DFT results

PBE0 run on CuAu-ordered Ga2AsSb, (001) biaxial strain, ε = -2.4% finished: calculated band gap = 1.20 eV [measured: unstrained GaAs0.5Sb0.5 (alloy, F-43m): band gap = 0.81 eV]
GFN1-xTB (tight binding) run on TaSi5C6 (space group P3m1) finished: average volume per atom = 11.7 Å³ per atom